DFT results

Calculations on a Si dangling bond (backed by two N and one O) with added Br near the interface of SiO2 on Si3N4 (0.7 Å into the amorphous Si3N4 from interface 2) with r²SCAN (remark: one site in one model; the site was built around H, so may be tight; a lower structure may be missing; not checked against measurements) yield a detachment energy of bromine as a free atom, with the charge state staying at 0 of 3.36 eV, a binding energy E_b referenced to an isolated Br atom, positive for a bound state, for the Fermi level at the middle of the amorphous Si3N4 band gap of 3.30 eV and an energy required to remove the Br atom to a free atom, with the Fermi level at the CBM of amorphous Si3N4 of 1.53 eV.